When a C atom (bonded to 3 H and C; one of 8 alike) of intact adsorbed Zr(OiPr)4 on α-cristobalite SiO2(101) slab with single (Q3) silanols at a coverage of 4.9 nm⁻² (adsorbate coverage of 0.61 per nm²) is calculated with r2SCAN ΔSCF on r2SCAN+rVV10 geometries (remark: not checked against measurements; at best metastable, as a reacted form is lower), the core-level C 1s binding-energy shift (relative to C bonded to 3 H and C in gaseous Zr(OiPr)4) is -0.14 eV, the initial-state part of the C 1s shift (relative to C bonded to 3 H and C in gaseous Zr(OiPr)4) is 0.32 eV and the final-state (screening) part of the C 1s shift (relative to C bonded to 3 H and C in gaseous Zr(OiPr)4) is -0.46 eV.